First-principles data

Formula & Space group & System & Method & Remark & Result \\
\hline
Zr2Ni7 & C2/m & (001) surface, 17.9 Å film & BEEF-vdW & doubtful: it includes the strain energy of another functional's geometry & surface energy σ 2.18 J/m^2 \\
Zr6Bi2As & P31m & Sb substituting for Bi, 1 in 6 & hybrid DFT (HSE06) & - & DOS near E$_{F}$ (about ±0.4 eV) 0.607 states/eV per atom \\